Simulation summary

(100)-oriented tetragonal ZrAgZnC$_{2}$ surface (I-4m2, tetragonal), 6.1 Å thin film by revPBE (remark: doubtful: it includes the strain energy of another functional's geometry) => surface energy σ 0.76 J/m2
(11-20)-oriented rhombohedral ordered Ga$_{0.2}$Al$_{0.8}$P surface (R3m, rhombohedral), 5.8 Å thin film by r2SCAN (remark: doubtful: it includes the strain energy of another functional's geometry) => surface energy σ 1.09 J/m2
Bi2Sb2Se3Te3 (Cm), (010) surface, 6.3 Å film by PBE => surface energy σ 0.34 J/m2
(001)-oriented fcc Ag surface, 14.2 Å thin film by PBEsol => surface energy σ 1.07 J/m2 [experimental value: Ag (Fm-3m): mean surface energy = 1.13 J/m²]
(11-20)-oriented hexagonal ZrN surface (P6$_{3}$/mmc, hexagonal), 11.1 Å thin film by PBE (remark: doubtful: it includes the strain energy of another functional's geometry) => surface energy σ 2.46 J/m2
CsI3 (Pnma), (001) surface, 10.1 Å film by LDA (remark: doubtful: it includes the strain energy of another functional's geometry) => surface energy σ 0.14 J/m2
(110)-oriented tetragonal ordered Hf$_{0.5}$Zr$_{0.5}$O$_{2}$ surface (I4$_{1}$/a, tetragonal), 3.6 Å thin film by PBE (remark: doubtful: it includes the strain energy of another functional's geometry) => surface energy σ 0.88 J/m2
(110)-oriented orthorhombic Fe$_{2}$CoCu surface (Pmmm, orthorhombic), 4.0 Å thin film by EAM (force field) => surface energy σ 1.50 J/m2